Simulation summary

We ran DFT-HSE06 on interstitial O in amorphous InGaZnO4 of low density (5.24 g/cm³) (mean over sites) (remark: a learned potential made the glass; not checked against measurements; it may sooner change its charge at most sites; a lower hop is often missed) and found that its lowest single-hop barrier (charge 0, the O-O bond passes to another pair of O) is 1.46 eV.
We ran HISS on an O vacancy holding one H in amorphous In-Si oxide (In:Si = 5:1) (mean over sites) (remark: a learned potential made the glass; not checked against measurements; in r2SCAN it would probably ionise first at some sites) and found that its smallest single-jump barrier for metal-bonded H to form a hydroxyl group, charge state +1 is 1.41 eV and its lowest barrier for a single H hop between metal atoms, charge state +1 is 1.46 eV.
We ran DFT-HSE06 on a-In-Ga-Zn-O (In:Ga:Zn = 4:2:3) containing an O_i defect (site-averaged value) (remark: a learned potential made the glass; not checked against measurements; it may sooner change its charge at some sites; a lower hop is often missed; the sites that gave a value needn't be typical) and found that its lowest single-hop barrier (charge -2, the spare oxide ion moves on) is 0.64 eV.
We ran DD-PBE0 on a-In-Sn-Zn-O (In:Sn:Zn = 4:1:1) containing an H_i defect (site-averaged value) (remark: a learned potential made the glass; not checked against measurements; only 5 of 18 sites gave a value; in r2SCAN it would probably ionise first at some sites; a larger cell would probably lower r2SCAN's barrier at most sites) and found that its smallest single-jump barrier for metal-bonded H to form a hydroxyl group, charge state -1 is 0.85 eV.
When interstitial O in amorphous In-Ga-Zn oxide (In:Ga:Zn = 3:1:2) (mean over sites) is calculated with DD-PBE0 (remark: a learned potential made the glass; not checked against measurements; it may sooner change its charge at some sites; a lower hop is often missed; the sites that gave a value needn't be typical), the lowest single-hop barrier (charge -2, the spare oxide ion moves on) is 0.64 eV.
We ran DFT-HSE06 on H interstitial in amorphous In-Al-O (In:Al = 2:1) (site-averaged value) (remark: a learned potential made the glass; not checked against measurements; only 6 of 12 sites gave a value; in r2SCAN it would probably ionise first at most sites; a larger cell would probably lower r2SCAN's barrier at some sites) and found that its smallest single-jump barrier for metal-bonded H to form a hydroxyl group, charge state -1 is 1.07 eV.
When F_O in amorphous In-Ga oxide (In:Ga = 2:1) (site-averaged value) is calculated with HISS (remark: a learned potential made the glass; not checked against measurements; a lower hop is often missed; one hop doesn't show how mobile it is; the sites that gave a value needn't be typical), the minimum migration barrier for a single F hop in the +1 charge state is 1.46 eV.
When a-In-Ga-Zn-O (In:Ga:Zn = 10:1:1) containing an Cl_i defect (site-averaged value) is calculated with DFT-r2SCAN (remark: a learned potential made the glass; not checked against measurements; a lower hop is often missed; one hop doesn't show how mobile it is), the minimum migration barrier for a single Cl hop in the -1 charge state is 1.90 eV.
When an O vacancy holding one H in amorphous SnO2 (mean over sites) is calculated with HSE06 (relaxed in HSE06) (remark: a learned potential made the glass; not checked against measurements; in r2SCAN it would probably ionise first at some sites), the smallest single-jump barrier for metal-bonded H to form a hydroxyl group, charge state +1 is 0.84 eV and the lowest barrier for a single H hop between metal atoms, charge state +1 is 1.57 eV.
We ran HISS on H interstitial in amorphous In-Hf-O (In:Hf = 5:1) (site-averaged value) (remark: a learned potential made the glass; not checked against measurements) and found that its lowest single-hop barrier for proton transfer to another O, charge +1 is 0.74 eV.
We ran HSE06 (relaxed in HSE06) on F interstitial in amorphous Ga-Zn-O (Ga:Zn = 1:1) (site-averaged value) (remark: a learned potential made the glass; not checked against measurements; a lower hop is often missed; one hop doesn't show how mobile it is) and found that its minimum migration barrier for a single F hop in the -1 charge state is 1.05 eV.
We ran DFT-HSE06 on F interstitial in amorphous In-Zn-O (In:Zn = 1:5) (site-averaged value) (remark: a learned potential made the glass; not checked against measurements; a lower hop is often missed; one hop doesn't show how mobile it is) and found that its minimum migration barrier for a single F hop in the -1 charge state is 0.97 eV.
When H_O in a-InNbO (In:Nb = 5:1) (site-averaged value) is calculated with HISS (remark: a learned potential made the glass; not checked against measurements), the smallest single-jump barrier for metal-bonded H to form a hydroxyl group, charge state +1 is 1.50 eV and the lowest barrier for a single H hop between metal atoms, charge state +1 is 1.57 eV.
We ran DFT-HSE06 on a-In-Ga-Zn-O (In:Ga:Zn = 2:1:1) containing an H_i defect (site-averaged (6 sites), 2 In around each site) (remark: a learned potential made the glass; not checked against measurements; in r2SCAN it would probably ionise first at some sites) and found that its lowest barrier for a single H hop between metal atoms, charge state -1 is 0.66 eV.
We ran DFT-r2SCAN on F_O in amorphous In-Ga oxide (In:Ga = 1:2) (site-averaged value) (remark: a learned potential made the glass; not checked against measurements; a lower hop is often missed; one hop doesn't show how mobile it is; the sites that gave a value needn't be typical) and found that its minimum migration barrier for a single F hop in the +1 charge state is 1.74 eV.
We ran DFT-r2SCAN on an O vacancy in amorphous In-Ga-Zn oxide (In:Ga:Zn = 2:1:3) (mean over sites) (remark: a learned potential made the glass; not checked against measurements) and found that its lowest single-hop migration barrier of the vacancy in charge state +2 is 0.57 eV.
We ran DFT-HSE06 on H interstitial in amorphous In-Sn-O (In:Sn = 5:1) (average over 3 sites with 2 In and 1 Sn in the first cation shell of the hydroxyl O) (remark: a learned potential made the glass; not checked against measurements) and found that its lowest single-hop barrier for proton transfer to another O, charge +1 is 0.55 eV.
When H_O in a-InMgO (In:Mg = 5:1) (site-averaged value) is calculated with HISS (remark: a learned potential made the glass; not checked against measurements; in r2SCAN it would probably ionise first at some sites), the lowest barrier for a single H hop between metal atoms, charge state +1 is 1.27 eV.
When an O vacancy in amorphous In-Y oxide (In:Y = 5:1) (mean over sites) is calculated with DFT-HSE06 (remark: a learned potential made the glass; not checked against measurements), the lowest single-hop migration barrier of the vacancy in charge state +2 is 0.66 eV.
We ran DFT-r2SCAN on an intact O2 molecule in the interstitial space of amorphous In–Ga–Zn oxide (In/Ga/Zn = 1/3/2) (averaged over sites lining the voids) (remark: a learned potential made the glass; not checked against measurements; it may sooner change its charge at most sites; a lower hop is often missed; one hop doesn't show how mobile it is; the sites that gave a value needn't be typical) and found that its lowest single-jump migration energy Em of O2 (charge 0) is 1.75 eV.
We ran DFT-HSE06 on F_O in amorphous In-Zn oxide (In:Zn = 1:2) (mean over 5 sites with 1 In + 2 Zn around the defect's anion) (remark: a learned potential made the glass; not checked against measurements; a lower hop is often missed; one hop doesn't show how mobile it is) and found that its minimum migration barrier for a single F hop in the +1 charge state is 1.17 eV.
We ran DFT-HSE06 on a-In-Ga-Zn-O (In:Ga:Zn = 3:1:1) containing an H_i defect (average of 8 sites, each surrounded by 1 In + 1 Zn) (remark: a learned potential made the glass; not checked against measurements; in r2SCAN it would probably ionise first at some sites) and found that its lowest barrier for a single H hop between metal atoms, charge state -1 is 0.68 eV.